First-principles data

compound; symmetry; system; theory; remark; result
Cr3S4-type Co₃Se₄; -; (001) surface, 5.3 Å film; DFT (LDA); -; magnetic moment 0.1 μB per atom
alpha-PbO2-type GeO2; Pbcn; (001) surface, 7.2 Å film; DFT-PBE; -; electron affinity 5.6 eV
RuCuAl4; I422; -; DFT-PBEsol; doubtful: the cell is unstable against strain in DFT; "elastic constant C11 138.3 GPa; elastic constant C12 155.4 GPa; elastic constant C13 63.37 GPa; elastic constant C33 177.3 GPa; elastic constant C44 41.38 GPa"
4H-GeC; P6₃mc; neutral V_C center (site 2 of 2), under -2% of biaxial strain in the (0001) plane, 32-atom cell; DFT (LDA); -; calculated gap between filled and empty levels 0.000 eV
orthorhombic Ni₂PtRuZr₂Si₄; C222; -; DFT (r2SCAN); -; formation energy -0.9 eV per atom
trigonal Ga₃InSe₃S; P3m1; Hg_In center, 1 in 4; PBE+D3(BJ); -; "lattice constant a 3.787 Å; lattice constant c 15.80 Å; mean distance from the doped site to its 4 nearest neighbours 2.658 Å; change in volume per atom -1.213 %"
trigonal AlGaInAs₃; P3m1; (112̄0) surface, 4.2 Å film; MACE-MPA-0+D3(BJ) (machine-learned potential); -; surface energy 0.7 J/m²
trigonal Sn₃CGe₂; P3m1; (112̄0) surface, 4.1 Å film; DFT (r2SCAN); -; ionization energy 4.7 eV